Computed values

At the HSE06 hybrid DFT level, LiCu2VSe4 (space group P-42m) shows a computed least direct gap of 1.80 eV and a computed band gap with spin-orbit coupling of 1.61 eV. According to HSE06 hybrid DFT, monoclinic K2Zn3SnP4 (space group Cm, No. 8) has a computed least direct gap of 0.88 eV, a computed band gap with spin-orbit coupling of 0.88 eV and a computed least direct gap with spin-orbit coupling of 0.88 eV. At the HSE06 hybrid DFT level, Cd(H2PO4)2·2H2O (space group P21/c) shows a computed least direct gap of 6.42 eV and a computed band gap with spin-orbit coupling of 6.42 eV. At the HSE06 hybrid DFT level, BaTaF7 (space group P21/c) shows a computed least direct gap of 6.78 eV, a computed band gap with spin-orbit coupling of 6.66 eV and a computed least direct gap with spin-orbit coupling of 6.66 eV.